DFT results

r2SCAN+rVV10 gives CoWMo6 in C2/m, #12 (remark: not the ground state) a volume of 15.1 Å³ per atom. TM gives Sc6In2O in Fm-3m a density of states within about 0.2 eV of the Fermi level of 1.097 states/eV per atom. evGW@r2SCAN predicts that SrSb2SnO6 in R3, #146 (+3% uniaxial deformation along [0001]) has a computed smallest direct gap of 5.406 eV. r2SCAN+rVV10 predicts that CoBi2O6 in P-31m, #162 (+2.4% uniaxial deformation along [0001]) has a density of states within about 0.2 eV of the Fermi level of 0.278 states/eV per atom, a spin polarisation near the Fermi level of -94.17 %, a largest spin moment on one atom of 2.708 μB, an energy relative to the unstrained cell of 2.276 meV/atom and a uniaxial stress, positive in tension of 2.509 GPa.